{"compound": "Ti2C", "space_group": "Fd-3m", "system": "+1.5% biaxial strain in the (001) plane", "method": "PET-OMat-S (machine-learned potential)", "average volume per atom [Å^3/atom]": 14}
{"compound": "O6 Pb2 Sn1 Ti1", "space_group": "#123", "method": "SevenNet-l3i5 (machine-learned potential)", "remark": "without LO-TO splitting", "highest phonon wavenumber at q = 0 (without LO–TO splitting) [cm⁻¹]": 702}
{"compound": "ordered CdS₀.₅Se₀.₅", "space_group": "#156", "system": "ε_biax = -4.5% in the (0001) plane", "method": "HSE06@PBE", "calculated bandgap energy [eV]": 1.4}
{"compound": "SnCdS2", "space_group": "P4/mmm", "method": "PBE", "average volume per atom [Å^3/atom]": 23}
{"compound": "Al4 Ga2 N3 Sb3", "space_group": "#156", "method": "r²SCAN+rVV10", "density of states N(E) averaged over approximately EF ± 0.4 eV [states/eV per atom]": 0.266}
{"compound": "Cr2 Mn1 O4", "space_group": "#109", "system": "ε_biax = +3% in the (100) plane", "lab value": "unstrained Cr2 Mn1 O4 (spinel, Fd-3m): saturation moment per atom 0.171 μB (4 K)", "method": "PBE", "total magnetic moment per atom [μ_B/atom]": 0.0}
{"compound": "S5 Se1 W3", "system": "2D form", "method": "r2SCAN", "remark": "doubtful", "valence band maximum below the vacuum level [eV]": 5.7}
{"compound": "ordered HfS₀.₅Se₁.₅", "space_group": "#156", "system": "ε_biax = -0.5% in the (0001) plane", "method": "LDA", "strain-induced change in total energy [meV atom⁻¹]": 0.649, "average of the two in-plane principal stresses (tension taken as positive) [GPa]": -0.649}